Simulation summary

CO adsorbate on Si–H-functionalized α-cristobalite SiO2(101) (Si–H: 4.9 nm⁻²), adsorbed as the whole molecule, 0.61 per square nanometre by ωB97M-V//r²SCAN+rVV10 (remark: not checked against measurements) → E_ads (negative for stable adsorption) -0.15 eV